Computed values

MgLa4Zn3 [Pmmm]
functional: vdW-DF3-opt1
density of states within about 0.4 eV of the Fermi level: 0.985 states/eV per atom

V2Pd [P4/nmm]
functional: MVS
density of states within about 0.4 eV of the Fermi level: 0.890 states/eV per atom

ScIr2In [P4/mmm], Au atom occupying an Ir lattice site (Au_Ir), sublattice concentration 1/16
functional: HSEsol
density of states within about 0.4 eV of the Fermi level: 0.225 states/eV per atom

Pt3CuAl6 [P3m1], neutral interstitial Pt (Pt_i), 40 atoms/cell
functional: HSE
density of states within about 0.4 eV of the Fermi level: 0.154 states/eV per atom

Ta4AlC3 [P63/mmc], O atom occupying a C lattice site (O_C) (site 2 of 2), 4.17% O doping
functional: SOGGA11
density of states within about 0.4 eV of the Fermi level: 0.350 states/eV per atom

Cu3NiAl4 [P4/mmm]
functional: r²SCAN
density of states within about 0.4 eV of the Fermi level: 0.215 states/eV per atom

V4SbSe8 [I-4m2], neutral H at an interstitial site (H_i), 26 atoms/cell
functional: GGA-PBEsol
density of states within about 0.4 eV of the Fermi level: 0.581 states/eV per atom
spin polarisation near the Fermi level: -5.08 %
net spin moment of the cell: 5.414 μB
largest spin moment on one atom: 0.922 μB

HfTiC2 [R3m], B atom occupying a C lattice site (B_C) (site 7 of 8), 4.17% B doping
functional: r2SCAN+rVV10
density of states within about 0.4 eV of the Fermi level: 0.156 states/eV per atom

TiMoWO9 [P4mm]
functional: GGA-PBEsol
remark: doubtful: two programs disagree under PBEsol
density of states within about 0.4 eV of the Fermi level: 0.426 states/eV per atom

Sr2PdNi3As4 [P-4m2]
functional: BEEF-vdW
density of states within about 0.4 eV of the Fermi level: 0.592 states/eV per atom

Sc4As3Se [Cmmm], neutral vacant As site (Va_As) (site 1 of 2), 32 atoms/cell
functional: SG4
density of states within about 0.4 eV of the Fermi level: 0.338 states/eV per atom

EuMg2Sb2 [P-3m1]
functional: r²SCAN
density of states within about 0.4 eV of the Fermi level: 1.244 states/eV per atom
spin polarisation near the Fermi level: 98.48 %
largest spin moment on one atom: 6.578 μB